Task: estimate the PBE0-D3(BJ)//ωB97X-D3(BJ) result for the gas-phase dissociative electron attachment e⁻ + Ru(allyl)I → Ru(allyl) + I⁻ (remark: not checked against measurements).
Answer: thermochemical threshold energy at 0 K 0.14 eV

Q: What does CCSD(T)//ωB97X-D3(BJ) give for the electron-impact fragmentation of SbOF₃ gas into the cation SbF₃⁺ and the atomic anion O⁻ (remark: not checked against measurements)?
A: The thermochemical threshold energy at 0 K is 12.67 eV.

Q: What does ωB97M-V//ωB97X-D3(BJ) give for the gas-phase dissociative ionization e⁻ + GeMe3(OSiMe3) → GeMe2(OSiMe3) + CH3⁺ + 2 e⁻ (remark: not checked against measurements)?
A: The thermochemical threshold energy at 0 K is 13.18 eV.

Q: What does B2GP-PLYP-D3(BJ)//ωB97X-D3(BJ) give for the gas-phase dissociative ionization e⁻ + AlMe(tBu) → AlMe + tBu⁺ + 2 e⁻ (remark: not checked against measurements)?
A: The thermochemical threshold energy at 0 K is 8.05 eV.

Task: estimate the PBE0-D3(BJ)//ωB97X-D3(BJ) result for the gas-phase dissociative ionization e⁻ + Mo(allyl)(CO) → Mo(allyl) + CO⁺ + 2 e⁻ (remark: not checked against measurements; a ground state's spin is unsure).
Answer: thermochemical threshold energy at 0 K 15.69 eV

Task: estimate the PBE0-D3(BJ)//ωB97X-D3(BJ) result for the ionizing collision of an electron with a free NbF₄(NCO) molecule producing NbF₃(NCO) + F⁺ + 2e (remark: not checked against measurements).
Answer: thermochemical threshold energy at 0 K 22.50 eV

Task: estimate the B2GP-PLYP-D3(BJ)//ωB97X-D3(BJ) result for the gas-phase dissociative electron attachment e⁻ + WO2(OMe) → WO(OMe)⁻ + O (remark: not checked against measurements; a ground state's spin is unsure).
Answer: thermochemical threshold energy at 0 K 6.04 eV

Q: What does r²SCAN-D4//ωB97X-D3(BJ) give for the gas-phase dissociative ionization e⁻ + TeH(NCO) → TeH + NCO⁺ + 2 e⁻ (remark: not checked against measurements)?
A: The thermochemical threshold energy at 0 K is 14.05 eV.

Task: estimate the PBE0-D3(BJ)//ωB97X-D3(BJ) result for the gas-phase dissociative electron attachment e⁻ + AsMe2(NHMe) → AsMe(NHMe) + CH3⁻ (remark: not checked against measurements).
Answer: thermochemical threshold energy at 0 K 2.60 eV

Task: estimate the r²SCAN-D4//ωB97X-D3(BJ) result for the gas-phase ion-pair formation e⁻ + CoOF2 → CoF2⁺ + O⁻ + e⁻ (remark: not checked against measurements).
Answer: thermochemical threshold energy at 0 K 12.06 eV

Q: What does B2GP-PLYP-D3(BJ)//ωB97X-D3(BJ) give for the gas-phase dissociative ionization e⁻ + GaH(OMe)2 → GaH(OMe) + OCH3⁺ (rearranged) + 2 e⁻ (remark: not checked against measurements)?
A: The thermochemical threshold energy at 0 K is 11.10 eV.

Q: What does r²SCAN-D4//ωB97X-D3(BJ) give for the ionizing electron–Rh(PF₃)₂ collision in the gas phase that yields the Rh(PF₃) cation, a neutral PF₃ fragment and 2 free electrons (remark: not checked against measurements)?
A: The thermochemical threshold energy at 0 K is 9.58 eV.

Q: What does r²SCAN-D4//ωB97X-D3(BJ) give for the electron-induced dipolar dissociation of gaseous HfF₂(OH)₂ into HfF₂(OH)⁺ and OH⁻ (remark: not checked against measurements)?
A: The thermochemical threshold energy at 0 K is 11.45 eV.

Q: What does r²SCAN-D4//ωB97X-D3(BJ) give for the gas-phase dissociative electron attachment e⁻ + Zr(NMe2)2(OH)2 → Zr(NMe2)2(OH)⁻ + OH (remark: not checked against measurements)?
A: The thermochemical threshold energy at 0 K is 5.12 eV.

Q: What does PBE0-D3(BJ)//ωB97X-D3(BJ) give for the gas-phase dissociative electron attachment e⁻ + InMe2(OSiH3) → InMe2 + SiH3O⁻ (remark: not checked against measurements)?
A: The thermochemical threshold energy at 0 K is 1.06 eV.

Task: estimate the ωB97M-V//ωB97X-D3(BJ) result for the gas-phase ion-pair formation e⁻ + MgEt(OH) → MgEt⁺ + OH⁻ + e⁻ (remark: not checked against measurements).
Answer: thermochemical threshold energy at 0 K 9.41 eV

Q: What does r²SCAN-D4//ωB97X-D3(BJ) give for the gas-phase dissociative ionization e⁻ + HfCl2(NEtMe) → HfCl(NEtMe) + Cl⁺ + 2 e⁻ (remark: not checked against measurements; the spin-orbit correction may lower a closed shell slightly too much)?
A: The thermochemical threshold energy at 0 K is 18.47 eV.

Task: estimate the CCSD(T)//ωB97X-D3(BJ) result for the gas-phase dissociative electron attachment e⁻ + MgHEt → MgEt⁻ + H (remark: not checked against measurements).
Answer: thermochemical threshold energy at 0 K 2.01 eV

Task: estimate the r²SCAN-D4//ωB97X-D3(BJ) result for the gas-phase ion-pair formation e⁻ + GeCpCl3 → GeCpCl2⁺ + Cl⁻ + e⁻ (remark: not checked against measurements).
Answer: thermochemical threshold energy at 0 K 7.35 eV

Q: What does PBE0-D3(BJ)//ωB97X-D3(BJ) give for the reaction CHFI₂(g) + e⁻ → CHFI⁺(g) + I(g) + 2e⁻?
A: The thermochemical threshold energy at 0 K is 10.21 eV.

Q: What does r²SCAN-D4//ωB97X-D3(BJ) give for the gas-phase dissociative ionization e⁻ + BMe3(AsH3) → BMe2(AsH3) + CH3⁺ + 2 e⁻ (remark: not checked against measurements)?
A: The thermochemical threshold energy at 0 K is 13.72 eV.

Q: What does ωB97M-V//ωB97X-D3(BJ) give for the gas-phase dissociative ionization e⁻ + TaCl(OMe) → Ta(OMe) + Cl⁺ + 2 e⁻ (remark: not checked against measurements; a ground state's spin is unsure; spin-contaminated)?
A: The thermochemical threshold energy at 0 K is 18.41 eV.

Task: estimate the ωB97M-V//ωB97X-D3(BJ) result for the ionizing collision of an electron with a free CHFBr molecule producing CFBr + H⁺ + 2e (remark: not checked against measurements).
Answer: thermochemical threshold energy at 0 K 16.65 eV

Task: estimate the PBE0-D3(BJ)//ωB97X-D3(BJ) result for electron-impact dissociative attachment of CrO₂Br gas forming CrO₂ and Br⁻ (remark: not checked against measurements).
Answer: thermochemical threshold energy at 0 K -0.33 eV